{"compound": "Cs3OI", "space_group": "P63/mmc", "method": "r2SCAN+rVV10", "average volume per atom [Å^3/atom]": 38.9}
{"compound": "Br₆RaTh", "space_group": "C2/m, #12", "method": "r2SCAN+rVV10", "magnetic moment [μB/atom]": 0.00}